Simulation summary

| Formula | Space group | System | observed | Theory | Remark | Result |
|---|---|---|---|---|---|---|
| Au₃Cu₂Sn | R32, no. 155 | - | - | optB86b-vdW | - | near-Fermi-level density of states (DOS, window half-width ≈ 0.2 eV) 0.365 states/eV per atom |
| Al₂PtSr | R3m, no. 160 | - | - | HSE06 | doubtful: it includes the strain energy of another functional's geometry | formation enthalpy -0.83 eV/atom |
| Pd₅RhV₂ | I4/mmm, no. 139 | - | - | PBEsol | - | shear sound speed (polycrystalline) 3.073 km/s; θ_D^el 424.5 K |
| zinc-blende Si₀.₅Ge₀.₅ | - | under 6 GPa | - | HSE06+BSE | - | refractive index at 589 nm including excitonic effects 4.346 |
| GeHfO₈Si₂ | Immm, no. 71 | - | - | HSE06 | - | average volume per atom 9.3 Å3/atom |
| F | P21/c | - | - | HSE06+D3(BJ) | - | computed bandgap energy 6.66 eV |
| stannite CdCu₂SiTe₄ | - | (110)-plane biaxial strain: +2% | unstrained CdCu2SiTe4 (tetragonal, I-42m): a = 6.11 Å, density 5.8811 g/cm³ (calculated from X-ray cell) | r²SCAN | - | lattice parameter a 6.166 Å; lattice constant c 12.09 Å; density 5.623 g/cc; average nearest-neighbor distance ⟨d_NN⟩ 2.612 Å; shortest Cu nearest-neighbour distance 2.592 Å; maximum distance from Cu to its first-shell neighbors 2.607 Å |
| FeNiPt₂ | P4/mmm, no. 123 | uniaxial ε_[001] = -2.25%, ε_⊥ = 0 | - | r2SCAN+rVV10 | - | magnetic moment per atom 1.28 μB/atom |
| CoLa₂NiSe₆ | R3̄, no. 148 | - | - | WC | - | near-Fermi-level density of states (DOS, window half-width ≈ 0.4 eV) 0.696 states/eV per atom |
| CKP | Cc, no. 9 | - | - | HISS+SOC | - | computed bandgap energy 4.50 eV |
| SSeZr | Pmn2₁, no. 31 | - | - | rVV10 | - | lowest optical phonon frequency at Γ (imaginary shown as negative) 17.98 cm⁻¹ |
| AuCuK₂S₂ | C2/m, no. 12 | - | - | PBEsol | - | computed minimum vertical band gap 1.359 eV |
| Cs2HgClBr3 | Immm | +1% biaxial strain in the (100) plane | - | LDA | - | computed bandgap energy 1.09 eV |
| AsBiLa₃Sb | C2/c, no. 15 | under 0.5 GPa | - | HSE06 | - | near-Fermi-level density of states (DOS, window half-width ≈ 0.4 eV) 0.100 states/eV per atom |
| ordered Cd₀.₇₅Hg₀.₂₅SbAs | R3m, no. 160 | - | - | r2SCAN+D3(BJ)+SOC | - | computed bandgap energy 0.00 eV |
| Al₃Rh | C2/c, no. 15 | - | - | AM05 | - | near-Fermi-level density of states (DOS, window half-width ≈ 0.2 eV) 0.396 states/eV per atom |